Computed values

Formula & Case & Method & Remark & Result \\
\hline
SiPh(OMe)3 adsorbed on α-cristobalite SiO2(101) with 4.9 single silanols per nm² & coverage 0.61 per nm², intact & RPBE-D3//r2SCAN+rVV10 & the same calculation in r2SCAN+rVV10 missed its lab check & adsorption energy (negative if bound) -0.97 eV \\
H$_{2}$O on W(110) & - & RPBE//rev-vdW-DF2 & the same calculation in rev-vdW-DF2 missed its lab check & adsorption energy (negative if bound) -0.33 eV \\
Hf(NMe2)4 adsorbed on 4H-SiC(0001), with one OH on each top Si atom & coverage 1.02 per nm², intact & HSE06-D3//r2SCAN+rVV10 & not checked against measurements; an idealized termination; at best metastable, as a reacted form is lower in r2SCAN+rVV10 & adsorption energy (negative if bound) -0.85 eV \\
IrH(PF3)4 adsorbed on Ir(111) & - & optB88-vdW//rev-vdW-DF2 & the same calculation in rev-vdW-DF2 missed its lab check; some starts fell apart, so it may be short-lived & adsorption energy (negative if bound) -0.89 eV; formation energy (against Ir(s), HF(g), PH3(g) and H2(g)) -9.03 eV \\
H$_{2}$O on a fluorinated bixbyite Y$_{2}$O$_{3}$(111) slab with 3.1 F in bridging sites per nm² & coverage 0.52 per nm², intact & r2SCAN+rVV10 & not checked against measurements & adsorption energy (negative if bound) -1.10 eV \\
adsorbed BCl$_{3}$ on the hydroxylated (001) surface of monoclinic HfO$_{2}$, with 7.6 bridging OH groups per nm² & coverage 0.95 per nm², intact & r2SCAN+rVV10 & not checked against measurements & adsorption energy (negative if bound) -2.03 eV \\
Al(N(CH$_{3}$)$_{2}$)2(Me-amd) adsorbate on the (Al,Rh)-terminated RhAl(110) slab & Me-amd: N,N'-dimethylacetamidinate & rev-vdW-DF2 & this method missed its lab check & adsorption energy (negative if bound) -2.56 eV; formation energy (against Al(s), CH4(g), NH3(g) and H2(g)) 4.15 eV \\
Si$_{2}$H$_{6}$/H/Si$_{0.5}$Ge$_{0.5}$(100)-(2×1) with 1 ML H, i.e. one H per surface dimer atom & coverage 0.82 per nm², intact & HSE06-D3//r2SCAN+rVV10 & not checked against measurements; one random arrangement of the alloy & adsorption energy (negative if bound) -0.55 eV \\
trifluoroacetylacetone (enol) adsorbed on a free monolayer of MoS2 & coverage 0.72 per nm², intact & RPBE-D3//r2SCAN+rVV10 & not checked against measurements & adsorption energy (negative if bound) -0.50 eV \\
MoO$_{2}$Cl$_{2}$/Mo$_{3}$Si(110) (Si-terminated) & - & optB88-vdW//rev-vdW-DF2 & the same calculation in rev-vdW-DF2 missed its lab check & adsorption energy (negative if bound) -2.95 eV; formation energy (against Mo(s), HCl(g), H2O(g) and H2(g)) -3.80 eV \\
trisilylamine adsorbed on bare CoSi2(111), ending in a Si-Co-Si trilayer & coverage 0.91 per nm², intact & vdW-DF2 & not checked against measurements; at best metastable, as a reacted form is lower in r2SCAN+rVV10 & adsorption energy (negative if bound) -0.48 eV \\
clean AlN(10-10) with adsorbed RuO$_{4}$ & coverage 1.08 per nm², intact & rev-vdW-DF2//r2SCAN+rVV10 & not checked against measurements; partly dissociated, with a bond stretched by over 18%; the gap nearly closes, so it's sensitive to the cell and method & adsorption energy (negative if bound) -3.60 eV \\
O$_{3}$* on Rh(111) at an EtCp precoverage of 1.9 nm⁻² & 1.57 nm² cell & RPBE//rev-vdW-DF2 & the same calculation in rev-vdW-DF2 missed its lab check on clean surfaces; includes a transfer of charge that depends on the cell, and is probably overstated; an adsorbed state may be short-lived; only a state on top of the layer, and a chemisorbed one may have been missed; it may split as it lands & adsorption energy (negative if bound) -0.43 eV \\
In(acac)3 adsorbed on fluorinated bixbyite In2O3(111), with 10.1 F per nm² & coverage 0.56 per nm², intact & ωB97M-V//r2SCAN+rVV10 & not checked against measurements; partly dissociated, with a bond stretched by over 18%; one of several forms of this termination & adsorption energy (negative if bound) -2.62 eV \\
Ru(EtCp)2 adsorbed on bare InP(110) & coverage 0.68 per nm², intact & rev-vdW-DF2//r2SCAN+rVV10 & the same calculation in r2SCAN+rVV10 missed its lab check & adsorption energy (negative if bound) -0.83 eV \\
thiophene adsorbed on bare cubic TaN(100), distorted & coverage 0.65 per nm², intact & rev-vdW-DF2 & the same calculation in r2SCAN+rVV10 missed its lab check; the thin slab distorts; the surface is metastable, as it has a lower form & adsorption energy (negative if bound) -2.45 eV \\
aniline adsorbed on β-Si3N4(0001) with 6.0 NH2 and 6.0 NH per nm² & coverage 0.67 per nm², intact & HSE06-D3//r2SCAN+rVV10 & not checked against measurements & adsorption energy (negative if bound) -0.71 eV \\
H$_{2}$ adsorbed on H-terminated Si(111), with one H on each top Si atom & coverage 0.87 per nm², intact & ωB97M-V//r2SCAN+rVV10 & not checked against measurements & adsorption energy (negative if bound) -0.03 eV \\
CH$_{3}$CH(CH$_{3}$)CH$_{3}$ adsorbed on Si-terminated t-WSi$_{2}$(112) & - & optB88-vdW//rev-vdW-DF2 & the same calculation in rev-vdW-DF2 missed its lab check & adsorption energy (negative if bound) -0.50 eV; formation energy (against CH4(g) and H2(g)) 1.40 eV \\
OH on an initially clean, non-crystalline InGaZnO$_{4}$ surface & coverage 0.86 per nm², intact & rev-vdW-DF2//r2SCAN+rVV10 & not checked against measurements; the gap nearly closes, so it's sensitive to the cell and method; one small patch, and a learned potential made the glass & adsorption energy (negative if bound) -2.06 eV \\
hexafluoroacetylacetone (enol) adsorbed on fluorinated wurtzite ZnO(10-10), with 11.9 F per nm² & coverage 0.75 per nm², intact & ωB97M-V//r2SCAN+rVV10 & not checked against measurements; the surface is metastable, as it has a lower form; at best metastable, as a reacted form is lower in r2SCAN+rVV10; a bond of the surface opens & adsorption energy (negative if bound) -0.95 eV \\
NH$_{3}$ on Cp-precovered Mo(110) (2.3 Cp/nm²) & 1.75 nm² cell & rev-vdW-DF2 & this method missed its lab check on clean surfaces & adsorption energy (negative if bound) -0.84 eV \\
V(NMe2)4 adsorbed on bare Cu(111) & coverage 1.14 per nm², intact & rev-vdW-DF2 & the same calculation in r2SCAN+rVV10 missed its lab check & adsorption energy (negative if bound) -0.71 eV \\
B$_{2}$H$_{6}$ on the bare p(2×2)-reconstructed Ge(100) surface with buckled dimers & coverage 0.78 per nm², intact & RPBE-D3//r2SCAN+rVV10 & the same calculation in r2SCAN+rVV10 missed its lab check; at best metastable, as a reacted form is lower in r2SCAN+rVV10 & adsorption energy (negative if bound) -0.28 eV \\
acetylacetone (enol) adsorbed on bare Co(0001) & coverage 1.19 per nm², intact & vdW-DF2 & the same calculation in r2SCAN+rVV10 missed its lab check & adsorption energy (negative if bound) -0.11 eV \\
ScI$_{3}$ on a ScSi(010) surface terminated by both Sc and Si atoms (indexed with c < a < b) & - & rev-vdW-DF2 & this method missed its lab check & adsorption energy (negative if bound) -4.22 eV; formation energy (against Sc(s), HI(g) and H2(g)) -8.24 eV \\
atomic I adsorbed on Si-terminated C54-TiSi2(111) precovered with 8.8 Br per nm² & 1.36 nm² cell & r2SCAN+rVV10//rev-vdW-DF2 & the same calculation in rev-vdW-DF2 missed its lab check on clean surfaces; the surface itself rearranges; the layer has a lower arrangement that the search missed; the search may have missed a lower arrangement of the layer; may include a further rebuilding of the surface; the layer is metastable & adsorption energy (negative if bound) -1.68 eV; change in adsorption energy from the clean surface (positive if weaker) 0.77 eV \\
O$_{2}$* on β-Ga$_{2}$O$_{3}$(010) fluorinated with 2.9 on-top and 8.7 bridging F per nm² & coverage 0.73 per nm², intact & rev-vdW-DF2//r2SCAN+rVV10 & not checked against measurements; the surface is metastable, as it has a lower form & adsorption energy (negative if bound) -0.19 eV \\
SiH$_{4}$ adsorbate on the Si termination of TiSi(210) (axis convention b < c < a) & - & r2SCAN+rVV10//rev-vdW-DF2 & the same calculation in rev-vdW-DF2 missed its lab check & adsorption energy (negative if bound) -1.20 eV \\
HCOOH on an initially clean TiO$_{2}$(101) surface, anatase polymorph & coverage 0.86 per nm², intact & ωB97M-V//r2SCAN+rVV10 & - & adsorption energy (negative if bound) -1.20 eV \\
CH$_{3}$NCH$_{2}$ on the Si-terminated PtSi(011) surface (axes b < a < c) & - & optB88-vdW//rev-vdW-DF2 & the same calculation in rev-vdW-DF2 missed its lab check & adsorption energy (negative if bound) -1.97 eV; formation energy (against CH4(g), NH3(g) and H2(g)) 1.08 eV \\
SiMe(OMe)3 adsorbed on hydroxylated α-Al2O3(0001), with 15.3 bridging OH per nm² & coverage 0.73 per nm², intact & RPBE-D3//r2SCAN+rVV10 & not checked against measurements & adsorption energy (negative if bound) -0.87 eV \\